First-principles data

Compound & Symmetry & Case & Method & Calculated bandgap [eV] \\
\hline
trigonal Al4In2Sb3As3 & P3m1 & on the lattice of Ga2Al4Sb3As3 & HSEsol & 0.38 \\
monoclinic InScY2Na4S8 & C2/m & - & DFT-HSE06 & 2.21 \\
monoclinic Ga4N2PAs & Cm & - & DFT-PBEsol & 0.00 \\
cubic Ti-Ir compound TiIr7 & Fm-3m & - & HSEsol & 0.00 \\
Ba5SrTi4O14 & Amm2 & - & DSH & 4.45 \\
hexagonal Pd-Co-In compound Pd2Co3In3 & P-62m & on the lattice of Pd2Au3In3 & MGGAC & 0.00 \\
monoclinic InBN2 & C2/m & - & HSE06@PBE & 1.25 \\
monoclinic Si6H18F2N2Pd & C2/m & - & r2SCAN+rVV10 & 2.52 \\
orthorhombic Pd-Cu-Zn compound Pd6Cu2Zn & Fmmm & - & DFT-HSE06 & 0.00 \\
LiAs3O8 & C2/m & -1.5% biaxial strain in the (001) plane & DD-r2SCANH & 4.68 \\
orthorhombic ordered TiSi0.5Ge0.5 & Pmmm & +1.5% shear strain between [001] and [100] & DFT (LDA) & 0.00 \\
tetragonal Ta-Ru compound Ta4Ru & I4/m & - & DFT-PBEsol & 0.00 \\